Computed values

PBEsol predicts that hexagonal YSi₂ (under uniaxial strain of +1.6% in the [0001] direction) has a lowest optical phonon at the zone centre (negative if imaginary) of 125.5 cm⁻¹.
r²SCAN predicts that AgCuAl2O4 (P-6m2) (+1% biaxial strain in the (0001) plane) has a lowest optical phonon at the zone centre (negative if imaginary) of 61.25 cm⁻¹, a mean lattice thermal conductivity at 300 K of 34.95 W/(m K), a lattice thermal conductivity across the c axis at 300 K of 37.66 W/(m K), a lattice thermal conductivity along the c axis at 300 K of 29.55 W/(m K) and a mean lattice thermal conductivity at 300 K with a single isotope of each element of 35.33 W/(m K).